Computed values

We ran r2SCAN on ZrNbFeCo3 (space group R3m) and found that its density of states N(E) averaged over approximately E_F ± 0.4 eV is 1.135 states/eV per atom and its spin polarization P close to the Fermi level is -10.57 %.
We ran HSE06 on a neutral Pd vacancy (next to 8 Pt and 4 Ru) in RuPt4Pd3 (space group I4/mmm) (32-atom cell) and found that its density of states N(E) averaged over approximately E_F ± 0.4 eV is 0.937 states/eV per atom.